Calculated properties

amorphous ternary oxide containing indium and zinc in a mole ratio of 1 to 3, O atom (bonded to 3 In and 1 Zn; to 3 In and 2 Zn without the defect; 2.98 Å from the defect) at interstitial H (charge -1; as H on metal; nearest metals Zn at 1.7 Å, Zn at 1.7 Å, Zn at 2.9 Å, In at 2.9 Å and Zn at 3.1 Å) | r2SCAN (remark: such values missed their lab check; a learned potential made the glass; usually not the lowest form at this charge) | quadrupole coupling C_Q of ¹⁷O 1.51 MHz | field-gradient asymmetry η 0.84
reduced-density amorphous InGaZnO4 (ρ = 5.53 g cm⁻³), O atom (bonded to 1 In and 2 Ga; 3.18 Å from the defect) at an O vacancy (charge +2; the missing O was bonded to 2 In, 1 Ga and 1 Zn; nearest metals Zn at 2.2 Å, In at 2.5 Å, In at 2.6 Å, Ga at 3.0 Å and Ga at 3.3 Å) | r2SCAN (remark: such values missed their lab check; a learned potential made the glass; includes a lasting rearrangement of the glass) | quadrupole coupling C_Q of ¹⁷O 5.97 MHz | field-gradient asymmetry η 0.86